HSE06 gives InO4W in C2/m a mean separation ⟨d⟩ between indium and its 6 closest neighbors of 2.141 angstrom. HSE06 predicts that InNbS4 in P2/c has a mean separation ⟨d⟩ between indium and its 6 closest neighbors of 2.636 angstrom. r2SCAN gives Ga2InS3Sc6 in C2/m a mean separation ⟨d⟩ between indium and its 6 closest neighbors of 2.928 angstrom and a mean separation ⟨d⟩ between gallium and its 6 closest neighbors of 2.871 angstrom.